Simulation summary

r2SCAN+rVV10 run on bilayer of GaSe-type Ga2SSe (S-Ga-Ga-Se from the bottom) on H-MoTe2 with its upper layer shifted 7/12 of the cell's long diagonal from AbA AbbA stacking, sites lettered from the bottom, anions in capitals, strained to a common lattice, AbA BccB is at 1/3 (remark: not checked against measurements) finished: energy relative to AbA BccB stacking = 16.32 meV per unit cell, van der Waals gap (distance between facing atomic planes) = 3.484 Å, change in electrostatic potential from the bottom vacuum to the top vacuum = 266.6 mV